Within the Wannier-Mott model (on r²SCAN's masses and permittivity), Ga₁₁Al₁₂Ge₂As₂₃ (#156) (remark: by the Wannier-Mott model) is found to have a computed exciton binding energy included in the optical gap of 0.01 eV. Ge₁₁Se₂₀F₄ (#81) was studied in the Wannier-Mott model (on r²SCAN's masses and permittivity) (remark: by the Wannier-Mott model), where its computed exciton binding energy included in the optical gap equals 0.22 eV. Within the Wannier-Mott model (on r²SCAN's masses and permittivity), CdGa2SiP4 (I-42m) (remark: by the Wannier-Mott model) is found to have a computed exciton binding energy included in the optical gap of 0.02 eV.